ZrCd (P4/nmm), (110) surface, 8.7 Å film | DFT-HSE06 (remark: doubtful: it includes the strain energy of another functional's geometry) | surface formation energy: 1.39 J/m2
Ag₂Se (disilver selenide) (Pnma), (010) surface, 7.2-Å-thick slab | DFT-PBEsol | surface formation energy: 0.50 J/m2
scandium sulfide Sc₆S₅ (C2/m), (110) surface, 5.2-Å-thick slab | PET-OMAD-S (machine-learned potential) | surface formation energy: 1.11 J/m2
potassium sodium niobium selenide K₂NaNbSe₄ (I4̄2m), (100) surface, 8.0-Å-thick slab | DFT (LDA) (remark: doubtful: it includes the strain energy of another functional's geometry) | surface formation energy: 0.25 J/m2
hafnium palladium silicide HfPd₂Si₂ (I4/mmm), (100) surface, 7.8-Å-thick slab | WC (remark: doubtful: it includes the strain energy of another functional's geometry) | surface formation energy: 1.97 J/m2
SrZn₂Sn₂ intermetallic (P2₁/m), (100) surface, 4.7-Å-thick slab | DFT-PBEsol | surface formation energy: 0.68 J/m2
barium copper selenide BaCu₂Se₂ (P3̄m1), (112̄0) surface, 10.4-Å-thick slab | MS-B86bl (remark: doubtful: it includes the strain energy of another functional's geometry) | surface formation energy: 0.15 J/m2
Rb₂O (rubidium(I) oxide) (R3̄m), (112̄0) surface, 6.3-Å-thick slab | PET-OMat-S (machine-learned potential) (remark: doubtful: the cells may differ in a second way, such as a distortion that only some of them made, so their differences needn't come from the stated change) | surface formation energy: 0.17 J/m2
CuCd2GaS4 (Cm), (010) surface, 5.8 Å film | SevenNet-0 (machine-learned potential) | surface formation energy: 0.28 J/m2
Au₂Bi₃ intermetallic (P6₃/mmc), (0001) surface, 13.3-Å-thick slab | MACE-MPA-0 (machine-learned potential) | surface formation energy: 0.29 J/m2
RuNi₄Al₅ intermetallic (C2/m), (100) surface, 11.8-Å-thick slab | r2SCAN+rVV10 | surface formation energy: 2.34 J/m2
SrRh₂Sn₂ intermetallic (P4/nmm), (100) surface, 9.0-Å-thick slab | r2SCAN+SOC (remark: doubtful: it includes the strain energy of another functional's geometry) | surface formation energy: 1.02 J/m2
titanium vanadium aluminum nitride Ti₃VAl₂N₂ (P3m1), (112̄0) surface, 5.9-Å-thick slab | DFT (LDA) (remark: doubtful: it includes the strain energy of another functional's geometry) | surface formation energy: 2.60 J/m2
magnesium mercury selenide MgHg₂Se₃ (Imm2), (010) surface, 12.9-Å-thick slab | r2SCAN+D3(BJ) | surface formation energy: 0.32 J/m2
PdSe2 (Pa-3), (001) surface, 6.2 Å film | DFT-PBEsol | surface formation energy: 0.32 J/m2
Ti3FeIr2 (P4/mmm), (110) surface, 4.1 Å film | DFT-HSE06 (remark: doubtful: it includes the strain energy of another functional's geometry) | surface formation energy: 1.94 J/m2
TlTaF6 (Fm-3m), (110) surface, 10.0 Å film | SevenNet-l3i5 (machine-learned potential) | surface formation energy: 0.22 J/m2
ordered In₀.₂Ga₀.₈As₀.₈Sb₀.₂ (Cm), (010) surface, 6.2-Å-thick slab | r2SCAN+SOC (remark: doubtful: it includes the strain energy of another functional's geometry) | surface formation energy: 0.66 J/m2
Ti₃Fe₂Ga intermetallic (P4/mmm), (110) surface, 6.2-Å-thick slab | rMS-RPBEl (remark: doubtful: it includes the strain energy of another functional's geometry) | surface formation energy: 2.17 J/m2
RhZn₈ intermetallic (I4/mmm), (100) surface, 8.2-Å-thick slab | r2SCAN-L (remark: doubtful: it includes the strain energy of another functional's geometry) | surface formation energy: 0.89 J/m2
Ag₂Cu₅ intermetallic (I4/mmm), (100) surface, 6.9-Å-thick slab | MACE-MPA-0 (machine-learned potential) | surface formation energy: 1.18 J/m2
Bi1 Ca4 I1 Te2 (I4/mmm), (100) surface, 9.5-Å-thick slab | DFT (LDA) (remark: doubtful: it includes the strain energy of another functional's geometry) | surface formation energy: 0.44 J/m2
francium thallium bromide Fr₄TlBr₅ (I4), (100) surface, 11.3-Å-thick slab | DFT-PBEsol | surface formation energy: 0.11 J/m2
Ag5 Se1 Te2 (C2/c), (110) surface, 8.7-Å-thick slab | DFT-PBEsol | surface formation energy: 0.17 J/m2
K₂OsBr₆ (dipotassium hexabromoosmate) (C2/m), (110) surface, 11.7-Å-thick slab | DFT-HSE06 | surface formation energy: 0.05 J/m2
Sc2GaSn3 (I41/amd), (001) surface, 22.6 Å film | MACE-MPA-0 (machine-learned potential) | surface formation energy: 0.86 J/m2
ordered MgGe₀.₅Si₀.₅N₂ (Pmn2₁), (010) surface, 11.4-Å-thick slab | PBEsol+D3(BJ) (remark: doubtful: it includes the strain energy of another functional's geometry) | surface formation energy: 1.98 J/m2
strontium magnesium platinum silicide SrMg₂PtSi (I4mm), (100) surface, 4.4-Å-thick slab | DFT-PBEsol | surface formation energy: 0.98 J/m2
Ca₂GaAl₂ intermetallic (C2/m), (010) surface, 8.9-Å-thick slab | BEEF-vdW (remark: doubtful: it includes the strain energy of another functional's geometry) | surface formation energy: 0.89 J/m2
FeNi₂ intermetallic (I4/mmm), (110) surface, 3.5-Å-thick slab | DFT-PBEsol | surface formation energy: 2.66 J/m2
SrMg₅In₂ intermetallic (Immm), (010) surface, 13.0-Å-thick slab | HSEsol (remark: doubtful: it includes the strain energy of another functional's geometry) | surface formation energy: 0.68 J/m2
Rh₄Pt intermetallic (I4/m), (110) surface, 8.5-Å-thick slab | PET-OMat-S (machine-learned potential) | surface formation energy: 2.42 J/m2